Calculated properties

| crystal | symmetry | functional | result |
|---|---|---|---|
| orthorhombic Mg2NiSO3 | Amm2, No. 38 | r2SCAN meta-GGA | mean distance from S to its 4 nearest neighbours 2.372 Å |
| monoclinic Ag2CdSnTeS2Se | Cm, No. 8 | HSE06 hybrid DFT | mean distance from S to its 4 nearest neighbours 2.542 Å; mean distance from Te to its 4 nearest neighbours 2.784 Å |
| orthorhombic Mg3ZnSeS2Te | Pmm2, No. 25 | HSE06 hybrid DFT | mean distance from S to its 4 nearest neighbours 2.462 Å |
| monoclinic Cd3Zn3S4Se2 | Cm, No. 8 | HSE06 hybrid DFT | mean distance from S to its 4 nearest neighbours 2.459 Å |